{"formula": "Hg2SnSiAs4", "sg": "I-4", "xc": "PET-MAD-S 1.6 (machine-learned potential)", "E_f [eV/atom]": -0.05}
{"formula": "Ta2O5", "sg": "C2/m", "case": "-2% biaxial strain in the (100) plane", "xc": "r²SCAN", "elastic strain energy [meV per atom]": 6.590, "mean in-plane stress σ∥ (positive = tensile) [GPa]": -3.054}
{"formula": "RbAuSe", "sg": "Cmcm", "case": "in the unit cell of CsAuSe", "xc": "vdW-DF-C09", "average electron effective mass [mₑ]": 0.36}
{"formula": "NaLi2VS2Se2", "sg": "Cmm2", "xc": "r²SCAN", "average electron effective mass [mₑ]": 2.09}
{"formula": "HgBeS2", "sg": "Cm", "xc": "PBEsol", "transverse acoustic velocity vT in polycrystalline form [km s⁻¹]": 2.326, "Debye temperature (elastic) [K]": 291.0}
{"formula": "L12 AlCu3", "case": "3 GPa", "xc": "PET-OMAD-S (machine-learned potential)", "lowest q = 0 optical phonon frequency ν_opt (minus sign if imaginary) [1/cm]": 169.8}
{"formula": "2H delafossite silver aluminate", "case": "(11-20) in-plane biaxial strain of +1.5%", "xc": "HSE06", "theoretical E_gap [eV]": 2.69, "measured": "unstrained AgAlO2 (orthorhombic β, Pna21): band gap = 2.95 eV"}
{"formula": "Hg3ZnSTe3", "sg": "R3m", "case": "(11-20) in-plane biaxial strain of -1.2%", "xc": "WC", "remark": "doubtful: the gap is so narrow that the bands may be crossed or inverted", "theoretical Eg (direct) [eV]": 0.127}
{"formula": "YGaAl2N4", "sg": "Pmm2", "case": "+3.6% uniaxial deformation along [010]", "xc": "HSE06", "theoretical Eg (direct) [eV]": 3.536, "elastic strain energy [meV per atom]": 5.855, "σ_uniaxial (tensile > 0) [GPa]": 3.974}
{"formula": "SrMgSn3", "sg": "I-4m2", "xc": "PBEsol", "V/N [Å3/atom]": 28.9}
{"formula": "Pt2Pd2CoNi3", "sg": "C2/m", "xc": "EAM (force field)", "shear modulus (VRH average) [GPa]": 58.22, "aggregate Young's modulus Y (VRH) [GPa]": 159.5, "max. Γ phonon freq. (computed cell) [1/cm]": 276.7, "Poisson's ratio from the Hill-averaged bulk and shear moduli": 0.370, "speed of sound (longitudinal, polycrystalline) [km s⁻¹]": 4.551, "transverse acoustic velocity vT in polycrystalline form [km s⁻¹]": 2.070}
{"formula": "Al3PBiSb", "sg": "P3m1", "xc": "PBEsol", "C44 [GPa]": 24.86, "Poisson's ratio from the Hill-averaged bulk and shear moduli": 0.284, "speed of sound (longitudinal, polycrystalline) [km s⁻¹]": 4.486, "transverse acoustic velocity vT in polycrystalline form [km s⁻¹]": 2.465, "Debye temperature (elastic) [K]": 273.0}
{"formula": "alumina", "sg": "R3m", "case": "(0001) in-plane biaxial strain of -1.5%", "xc": "WC", "theoretical Eg (direct) [eV]": 4.258, "measured": "unstrained Al2O3 (α (sapphire), R-3c): band gap = 8.8 eV"}
{"formula": "CaGaAsO", "sg": "P63mc", "case": "in the unit cell of CaAlAsO", "xc": "PBEsol", "remark": "without LO-TO splitting", "maximum zone-center phonon frequency (no LO-TO splitting) [1/cm]": 627}
{"formula": "Mg2Cd2Se2TeS", "sg": "P1", "xc": "r²SCAN", "V/N [Å3/atom]": 28.1}
{"formula": "AlInGa4P4Sb2", "sg": "P1", "xc": "r²SCAN", "orientationally averaged effective hole mass (harmonic average) [mₑ]": 0.190, "max. Γ phonon freq. (computed cell) [1/cm]": 414.9, "InGa2P2Sb–AlGa2P2Sb mixing energy (Cm endmembers as reference) [meV per atom]": 2.266}
{"formula": "MgHfRhGa", "sg": "F-43m", "xc": "r2SCAN-L", "E_f [eV/atom]": -0.52}
{"formula": "ZnIn2GeO6", "sg": "R-3", "xc": "SCAN+rVV10", "V/N [Å3/atom]": 11.0}
{"formula": "L12 PtNi3", "case": "+1.5% equibiaxial strain in (001), other strain components zero", "xc": "MEAM (force field)", "lowest q = 0 optical phonon frequency ν_opt (minus sign if imaginary) [1/cm]": 151.0}
{"formula": "Ga2S2Te", "sg": "Cc", "case": "+1.5% uniaxial deformation along [100]", "xc": "r²SCAN", "lowest q = 0 optical phonon frequency ν_opt (minus sign if imaginary) [1/cm]": 55.04}
{"formula": "β-silicon nitride", "sg": "P63/m", "xc": "HSE06", "unit-cell parameter a [Å]": 7.599, "lattice constant c [Å]": 2.903, "density [g/cm^3]": 3.209, "⟨dNN⟩ [Å]": 1.730, "shortest bond length from Si to its first coordination sphere [Å]": 1.728, "maximum first-shell bond length around silicon [Å]": 1.734, "measured": "a = 7.608, c = 2.911 Å (β), density = 3.2 g/cm³ (β, whisker)"}
{"formula": "LiBiOSe", "sg": "P4/nmm", "case": "-2.25% equibiaxial strain in (001), other strain components zero", "xc": "PBEsol", "static εr": 36.4}
{"formula": "Mo4InB2P", "sg": "P-6m2", "xc": "HSE06", "V/N [Å3/atom]": 13.7}
{"formula": "Be4TeO7", "sg": "F-43m", "xc": "PBEsol+D3", "theoretical E_gap [eV]": 1.29}